Simulation summary

Within r2SCAN+rVV10//rev-vdW-DF2, the reaction Ir(CH2CHCCH2)(Cp)* → Ir(Cp)* + CH2CHCCH2* on Ir(211) (remark: this method puts whole depositions too far uphill) is found to have a ΔE_r (each adsorbed species calculated separately) of -0.38 eV.